Computed values

* MoAlB₄ (P6/mmm, no. 191), -2.4% uniaxial strain along [1-100]: LDA mean atomic volume 8.2 Å³/atom
* GeSi₅N₈ (F4̄3m, no. 216): PET-OMAD-S (machine-learned potential) mean atomic volume 8.5 Å³/atom
* AuIrO₂ (P6₃/mmc, no. 194): r2SCAN mean atomic volume 13.2 Å³/atom
* Sc₂Te (P6₃/mmc, no. 194): rMS-RPBEl mean atomic volume 26.6 Å³/atom